{"compound": "silicon occupying ruthenium sites at a Σ7 (321)/[1̄11] symmetrical tilt boundary in RuAl with the CsCl structure", "system": "1.0 solute atoms per nm²", "method": "RPBE", "remark": "not checked against measurements", "segregation energy from the same sort of site in bulk RuAl (negative if bound) at the most stable site [eV]": -1.09}